C-type Pr2O3 (110) covered by marcasite-type NiSb2 (010) by r2SCAN+rVV10 (remark: this method failed a lab check: work of separation) → work of separation 0.66 J/m²
tetragonal CdZnTe2 (100) [zincblende (110)] covered by tetragonal HgCdTe2 (001) [zincblende (100)] by r2SCAN+rVV10 → work of separation 0.22 J/m², shortest distance across 2.85 Å, interface dipole -0.15 eV